Computed values

Ti5NbRu6 (space group Immm), neutral Ti-on-Ru antisite (next to 1 Nb and 7 Ti), 24-atom cell; HSE06; electronic density of states near the Fermi level (within about 0.4 eV) 0.362 states/eV per atom
cubic HfGe (space group Fm-3m, No. 225), As_Ge defect, 1 in every 16 substituted; optB86b-vdW; electronic density of states near the Fermi level (within about 0.4 eV) 0.284 states/eV per atom
Ti5GeSb2 (space group C2/c), In substituting for Ge, 1 in 4; SG4; electronic density of states near the Fermi level (within about 0.4 eV) 0.927 states/eV per atom
hexagonal Pt2Te(0001) (space group P63/mmc, No. 194), 8.7 Å thick; mBEEF; calculated bandgap energy 0.00 eV